Computed values

## MgMn2As2 [P42/nmc, no. 137]
r²SCAN results
calculated min. direct gap: 1.17 eV

## MoGeSi [I4mm, no. 107]
r²SCAN results
density: 7.67 g/cc
energy above the convex hull of competing phases: 51 meV/atom
cohesive energy per atom: 4.98 eV/atom
density of states at the Fermi level: 0.07 per eV per atom